Computed values

Hf3TaFe4 intermetallic (space group P4/mmm) by PBEsol+DMFT => maximum long-time d-shell magnetic moment in the paramagnetic phase 0.498 μB, maximum instantaneous local moment of a d shell 1.748 μB, effective mass enhancement 1.653
CaCoGa4 intermetallic (space group Pmma) by SevenNet-l3i5 (machine-learned potential) (remark: without LO-TO splitting) => highest-frequency Γ mode without LO–TO splitting 300 cm^-1
Rh2Si (rhodium silicide) (space group Pnma), (100) surface plane, film thickness 10.7 Å by r2SCAN => near-Fermi-level density of states (DOS, window half-width ≈ 0.2 eV) 0.732 states/eV per atom
Zr2VS4Te2 (space group Cm) by HSE06+D3(BJ) => magnetization M 0.2 Bohr magnetons per atom